Computed values

- gas-phase reaction Bi(iPr)3 → Bi(iPr)2 + iPr: PBE0-D3(BJ) reactant Bi-C distance to the leaving group 2.286 Å, total WMBO to the leaving ligand 0.89, relaxed stretching force constant of the bond being broken 161 N/m, sum of Bader atomic charges over the leaving ligand in the reactant -0.29 e, D<sub>e</sub> to unrelaxed fragments 232 kJ mol⁻¹